{"compound": "Ba6IrPt2", "space_group": "R-3, no. 148", "system": "silver on the iridium site, on 1 of 4 sublattice sites", "method": "r2SCAN", "substitution energy [eV]": -0.11}
{"compound": "Ca2Ir5B4", "space_group": "Fmmm", "system": "Ni substituting for Ir (site 3 of 3), 1 in 15", "method": "HSE06", "substitution energy [eV]": 0.84}
{"compound": "thortveitite-type In2Si2O7", "system": "manganese on the indium site, on 1 of 6 sublattice sites", "method": "r2SCAN", "substitution energy [eV]": 0.06}
{"compound": "CuPbF6", "space_group": "P-1, no. 2", "system": "aluminum on the copper site, on 1 of 4 sublattice sites", "method": "r2SCAN", "substitution energy [eV]": -7.81}
{"compound": "Heusler TaCo2Al", "system": "tungsten on the aluminum site, on 1 of 8 sublattice sites", "method": "r2SCAN", "substitution energy [eV]": 2.06}
{"compound": "CaMgAl", "space_group": "P-62m, no. 189", "system": "germanium on the aluminum site (next to 6 Ca and 3 Mg), on 1 of 9 sublattice sites", "method": "PET-OMat-S (machine-learned potential)", "substitution energy [eV]": -1.25}
{"compound": "Ga4AlPSb4", "space_group": "R3m", "system": "Zn substituting for Ga (site 3 of 4), 1 in 12", "method": "r2SCAN", "substitution energy [eV]": 0.47}
{"compound": "Cu4CrSe4", "space_group": "I-42m, no. 121", "system": "indium on the chromium site, on 1 of 4 sublattice sites", "method": "PBEsol", "substitution energy [eV]": 0.73}
{"compound": "Co2Hf3Ge4", "space_group": "C2/m, no. 12", "system": "silicon on the germanium site (3-fold site), on 1 of 16 sublattice sites", "method": "r2SCAN", "remark": "doubtful: the cells may be in different spin or electronic states, so their differences needn't come from the stated change", "substitution energy [eV]": -1.16}
{"compound": "GaAl5PAs5", "space_group": "Pmm2, no. 25", "system": "silicon on the phosphorus site, on 1 of 4 sublattice sites", "method": "HSE06", "substitution energy [eV]": 2.56}
{"compound": "Ti5Se4", "space_group": "I4/m, no. 87", "system": "tantalum on the titanium site (12-fold site), on 1 of 15 sublattice sites", "method": "r²SCAN-L", "remark": "doubtful: it includes the strain energy of another functional's geometry", "substitution energy [eV]": 0.52}
{"compound": "Ti2PdAl8", "space_group": "P4/mmm, no. 123", "system": "magnesium on the titanium site, on 1 of 8 sublattice sites", "method": "r²SCAN-L", "remark": "doubtful: it includes the strain energy of another functional's geometry", "substitution energy [eV]": 1.58}
{"compound": "YCuIn", "space_group": "P31m, no. 157", "system": "zinc on the copper site (next to 3 In and 6 Y), on 1 of 9 sublattice sites", "method": "MACE-MPA-0 (machine-learned potential)", "substitution energy [eV]": -0.07}
{"compound": "TiW", "space_group": "R3", "system": "Ta substituting for W (12-fold site), 1 in 16", "method": "PET-OMat-S (machine-learned potential)", "substitution energy [eV]": 0.11}
{"compound": "Zn2SiO4-II", "system": "titanium on the silicon site, on 1 of 4 sublattice sites", "method": "HSE06", "remark": "doubtful: it includes the strain energy of another functional's geometry", "substitution energy [eV]": -0.45}
{"compound": "Li2PtO3", "space_group": "C2/m, no. 12", "system": "cadmium on the lithium site (site 1 of 3), on 1 of 12 sublattice sites", "method": "PBEsol", "substitution energy [eV]": 3.71}
{"compound": "Cs2NaCeCl6", "space_group": "Fm-3m", "system": "Rb substituting for Cs, 1 in 8", "method": "PBEsol", "substitution energy [eV]": 0.29}
{"compound": "A-site-ordered perovskite YMn3Al4O12", "system": "lead on the manganese site, on 1 of 6 sublattice sites", "method": "r2SCAN", "remark": "not the ground state", "substitution energy [eV]": 4.61}
{"compound": "Sc4Sb2AsTe", "space_group": "P2/m, no. 10", "system": "germanium on the arsenic site, on 1 of 4 sublattice sites", "method": "HSE06", "substitution energy [eV]": 1.16}
{"compound": "Ag2Cr2SiS6", "space_group": "C2/m, no. 12", "system": "iodine on the sulfur site (3-fold site), on 1 of 18 sublattice sites", "method": "HSE06", "remark": "not the ground state; doubtful: it includes the strain energy of another functional's geometry", "substitution energy [eV]": 1.32}
{"compound": "Nb8As3P5", "space_group": "Amm2, no. 38", "system": "silicon on the phosphorus site (site 4 of 4), on 1 of 10 sublattice sites", "method": "r2SCAN", "substitution energy [eV]": 1.70}
{"compound": "In3AlAs2Sb2", "space_group": "Cm, no. 8", "system": "tellurium on the antimony site (site 3 of 4), on 1 of 8 sublattice sites", "method": "PBEsol", "remark": "doubtful: it includes the strain energy of another functional's geometry", "substitution energy [eV]": -0.08}
{"compound": "In4P2AsSb", "space_group": "Cm, no. 8", "system": "silicon on the arsenic site (site 2 of 2), on 1 of 4 sublattice sites", "method": "PBEsol", "remark": "doubtful", "substitution energy [eV]": 1.30}
{"compound": "Hf2V3Fe", "space_group": "R-3m", "system": "Ta substituting for Hf, 1 in 8", "method": "SOGGA", "substitution energy [eV]": -0.17}
{"compound": "Ti2GaC MAX phase", "system": "indium on the titanium site, on 1 of 16 sublattice sites", "method": "HSE06", "remark": "doubtful: it includes the strain energy of another functional's geometry", "substitution energy [eV]": 3.69}
{"compound": "Cu3Au-type TiPt3", "system": "silver on the titanium site, on 1 of 8 sublattice sites", "method": "PBEsol", "remark": "doubtful", "substitution energy [eV]": 2.36}
{"compound": "Ti2Nb4N3", "space_group": "Cm", "system": "Sb substituting for Nb (site 3 of 3), 1 in 12", "method": "PBEsol", "substitution energy [eV]": 3.44}
{"compound": "Y2Rh2In", "space_group": "C2/m, no. 12", "system": "scandium on the yttrium site, on 1 of 12 sublattice sites", "method": "r2SCAN", "substitution energy [eV]": 0.21}
{"compound": "Mg2TiO4", "space_group": "P4122, no. 91", "system": "vanadium on the magnesium site (6-fold site), on 1 of 8 sublattice sites", "method": "PBEsol", "substitution energy [eV]": 1.66}
{"compound": "Au3NbTe4", "space_group": "P-43m, no. 215", "system": "bismuth on the tellurium site, on 1 of 16 sublattice sites", "method": "PBEsol", "remark": "doubtful", "substitution energy [eV]": 1.06}
{"compound": "Ta2GaC MAX phase", "system": "phosphorus on the carbon site, on 1 of 8 sublattice sites", "method": "HSE06", "remark": "doubtful", "substitution energy [eV]": 2.41}
{"compound": "reidite (ZrSiO4)", "space_group": "I41/a, no. 88", "system": "rhenium on the zirconium site, on 1 of 8 sublattice sites", "method": "PBEsol", "substitution energy [eV]": 9.55}